Computed values

Within PBE, tetragonal AuSn3 [No. 123] (remark: without LO-TO splitting) is found to have a highest optical phonon frequency at Γ of 146 cm⁻¹. Within PET-OMat-S (machine-learned potential), rhombohedral Hg5S3SeTe [No. 160] (remark: without LO-TO splitting) is found to have a highest optical phonon frequency at Γ of 253 cm⁻¹.